Simulation summary

We ran rVV10 on rhombohedral Ca3Sb2S4Te2 (R-3m) ((0001) biaxial strain, ε = +1.5%) (remark: without LO-TO splitting) and found that its ω_max(Γ) is 291 cm^-1. When Pt3Cu2 (R-3m) (at 16 GPa) is calculated with AM05, the V/N is 12.9 Å³ per atom.